[r2SCAN+rVV10] Sc₂GeTe₄ (R3̄m): density = 5.49 g/cm³, energy above competing phases = 76 meV/atom, cohesive energy = 4.19 eV/atom
[DFT-r2SCAN] Hf2Ga2N (P63/mmc): bulk modulus = 135 GPa